DFT results

an O vacancy holding one H in amorphous InGaZnO4 (cooled at 270 K/ps) (23 sampled sites that can trap electrons, Fermi level at the conduction band minimum) was studied in r2SCAN meta-GGA (remark: a learned potential made the glass; not checked against measurements), where its fraction of sites for which q = +1 is the stable charge state equals 100 %.